DFT results

compound & space group & method & remark & total magnetic moment per atom [μB/atom] \\
\hline
tetragonal Zr3PdN & #140 & r2SCAN+rVV10 & - & 0.00 \\
monoclinic CsSbO3 & #11 & DFT (r2SCAN) & - & 0.00 \\
hexagonal CoBe3 & #194 & DFT (r2SCAN) & - & 0.00 \\
orthorhombic GaOF & #31 & r2SCAN+D4 & - & 0.00 \\
rutile-type zirconium oxide & #136 & DFT-PBEsol & - & 0.00 \\
Rb2SnCl6 & Fm-3m & r2SCAN+rVV10 & - & 0.00 \\
trigonal Sb2PoTe2 & #164 & r2SCAN+D4 & - & 0.00 \\
monoclinic Al(SO4)(OH) & #15 & r2SCAN+rVV10 & - & 0.00 \\
tetragonal SrCuAl2Si & #107 & DFT (r2SCAN) & - & 0.00 \\
monoclinic Mg7H12F2 & #8 & DFT (r2SCAN) & - & 0.00 \\
cubic Y3SnC & #221 & r2SCAN+rVV10 & - & 0.00 \\
1T'''-MoS2 & P31m & r2SCAN+D4 & - & 0.00 \\
orthorhombic Y5In2As & #40 & DFT (r2SCAN) & - & 0.00 \\
rhombohedral Th4Ge3 & #166 & DFT (r2SCAN) & the magnetic order is undecided & 0.00 \\
trigonal PbBi2Te2 & #164 & DFT-PBEsol & - & 0.00 \\
alpha-cadmium(II) sulfate & - & DFT (r2SCAN) & - & 0.00 \\
tetragonal Pd5CdP & #123 & DFT (r2SCAN) & - & 0.00 \\
SmAgTiO4 & P-421m & DFT (r2SCAN) & 4f moments left out & 0.00 \\
Y3Rh2Si3 & Cmcm & r2SCAN+rVV10 & - & 0.00 \\
tetragonal Pb3LaO4Cl & #107 & r2SCAN+rVV10 & - & 0.00 \\
tetragonal Hf2Si2SeS & #99 & DFT (r2SCAN) & - & 0.00 \\
NbOClF & C2 & r2SCAN+rVV10 & - & 0.00 \\
Dion–Jacobson layered perovskite rubidium calcium tantalate & - & DFT (r2SCAN) & - & 0.00 \\
tetragonal TbNiPdP2 & #119 & DFT (r2SCAN) & 4f moments left out & 0.00 \\